Computed values

Formula & Symmetry & Case & Method & Net moment [μB per atom] \\
\hline
Y$_2$MnRu$_2$ & Immm, #71 & - & DFT (PBEsol) & 0.6 \\
Y2MnS4 & Fd-3m & - & rSCAN & 0.7 \\
TaRhCoZn & F-43m & - & DFT (PBEsol) & 0.2 \\
CsGdO$_2$ & P6$_3$/mmc, #194 & +1.5% biaxial strain in the (0001) plane & DFT (PBEsol) & 1.8 \\
C$_{10}$H$_{12}$Br$_2$CuN$_4$O$_2$ & P-1, #2 & at 2 GPa & optB86b-vdW & 0.0 \\
CeCuPb & P63/mmc & - & DFT (PBEsol) & 0.3 \\
VPt3Se4Te4 & P3m1 & spins ferromagnetic & vdW-DF2 & 0.1 \\
CoLa$_2$PbSrTe$_2$O$_{12}$ & R3, No. 146 & - & r2SCAN50 & 0.2 \\